C14H20CoN8O8 (space group P-1)
functional: r2SCAN+rVV10
average volume of cobalt atoms by Bader partitioning: 9.2 Å^3
average volume of carbon atoms by Bader partitioning: 9.6 Å^3
average volume of oxygen atoms by Bader partitioning: 16.7 Å^3
average volume of nitrogen atoms by Bader partitioning: 13.4 Å^3
average volume of hydrogen atoms by Bader partitioning: 3.7 Å^3

La2Ir3CuSi4 (space group P-4m2)
functional: r2SCAN meta-GGA
R(450 nm): 37 %
R(550 nm): 51 %
R(633 nm): 55 %
R(650 nm): 57 %

CsRbBr2 (space group P4/mmm)
functional: r2SCAN+rVV10
absolute value of the nuclear quadrupole coupling constant of rubidium: 2.18 MHz
frequency of the uppermost Rb NQR line: 1.09 MHz
electric field gradient V$_{zz}$ at Br: 0.00 ×10²¹ V/m²

ReSnF$_6$ (space group #225)
functional: r2SCAN meta-GGA
m$_e$* (DOS): 9.7 m_0
300 K effective density of conduction-band states N$_C$: 7.5e+20 cm^-3
energy separation to the next conduction band of the same spin: 0.00 eV
valence-band hole effective mass: 34 m_0
m$_{dh}$*: 30 m_0
N$_V$ (300 K): 4.1e+21 cm^-3

LaRhB$_2$O$_6$ (space group #148)
functional: r2SCAN meta-GGA
energy above hull (E$_{hull}$): 43 meV atom⁻¹
cohesive energy (E$_{coh}$): 6.39 eV per atom
ρ$_{calc}$: 5.27 g/cm^3

BiMnTeO6 (space group P21/c)
functional: r2SCAN+U
fractional change in magnetic moment per fractional change in volume: 0.13
hydrostatic bulk modulus: 106 GPa

Ca2Y3S6 (space group C2/m)
functional: r2SCAN meta-GGA
average volume of calcium atoms by Bader partitioning: 13.4 Å^3
average volume of yttrium atoms by Bader partitioning: 14.7 Å^3
average volume of sulfur atoms by Bader partitioning: 32.0 Å^3

IrRhSrSi$_2$ (space group #119)
functional: r2SCAN meta-GGA
real dielectric function ε$_1$(633 nm): 1.9
imaginary part of the dielectric function at 633 nm: 12

Al$_3$Pt$_2$IrZr$_3$ (space group #189)
functional: r2SCAN meta-GGA
density of states at the Fermi energy: 0.59 per eV per atom

Fe$_4$WTa (space group #216)
functional: r2SCAN meta-GGA
spontaneous magnetization: 1.42 T
spin polarization at E$_F$: -15 %

MnBa$_2$SbO$_6$ (space group #139)
functional: r2SCAN+U
E$_{VBM}$ − E$_{VBM}$(opposite spin): 0.46 eV
energy separation between the spin-up and spin-down conduction band minima: 1.73 eV

Y2Au3Al5 (space group Ibam)
functional: r2SCAN meta-GGA
plasma energy: 3.74 eV
rms electron group velocity at E$_F$: 5.42 ×10⁵ m/s
ρ$_{0λ}$ product: 20.6 ×10⁻¹⁶ Ω m²
smallest principal plasma frequency: 3.58 eV
highest plasma frequency ω$_p$ in any direction: 3.86 eV
resistivity–mean free path product along the best axis: 19.7 ×10⁻¹⁶ Ω m²